First-principles data

antipolar o-ZrO2 (100) film (Pbca, freestanding, 6 cation layers thick), indices for (a, b, c) = (10.1, 5.3, 5.1) Å, 2 HCl(ads) per 27 Å² on each side | r2SCAN+rVV10 (remark: not checked against measurements) | surface energy (mean of both faces, relative to the crystal and free HCl at 0 K) -0.28 J/m^2 | energy with respect to the bulk monoclinic (P21/c) phase and isolated HCl at 0 K -58.4 meV per cation | bulk energy of the parent phase with respect to monoclinic P21/c bulk 21.0 meV per cation | [E(slab + n HCl) − E(bare slab) − n E(HCl)]/n -2.007 eV